Computed values

bare Ru(0001) slab, reaction RuO4 → RuO3* + O* at a full inhibitor layer of 1,2,4-triazole (bound by triazole → C2H3N3*; 3.8 per nm²), less one molecule per cell,, 10 Pa gas pressure, 1.57 nm² cell by transition-state theory on r2SCAN+rVV10 (remark: not checked against measurements; from a constrained structure, not a true saddle; with estimated vibrations) → log10 of the net turnover frequency in s⁻¹ at 150 °C, neglecting competing reactions 4.3, log10 of the net turnover frequency in s⁻¹ at 250 °C, neglecting competing reactions 4.3, log10 of the net turnover frequency in s⁻¹ at 350 °C, neglecting competing reactions 4.2
amorphous Si3N4 with surface densities of 4.3 NH2 and 4.3 NH per nm², reaction N-H* + Hf(NMe2)4 → N-Hf(NMe2)3* + HNMe2 (Hf(NMe2)4 = tetrakis(dimethylamido)hafnium) at a full inhibitor layer of 2,2,6,6-tetramethyl-3,5-heptanedione (enol) (bound by Hthd + NH2* → C11H19O2* + NH3; 1.7 per nm²), 10 Pa gas pressure, 1.16 nm² cell by transition-state theory on HSE06-D3(BJ)//r2SCAN+rVV10 (remark: not checked against measurements; from a constrained structure, not a true saddle; its edge-sharing tetrahedra may be unusually reactive; one patch of a glass that a learned potential made; the final products' energy is unknown; the slab has a lower form; with estimated vibrations) → log10 of the net turnover frequency in s⁻¹ at 150 °C, neglecting competing reactions -73.0, log10 of the net turnover frequency in s⁻¹ at 250 °C, neglecting competing reactions -60.3, log10 of the net turnover frequency in s⁻¹ at 350 °C, neglecting competing reactions -51.7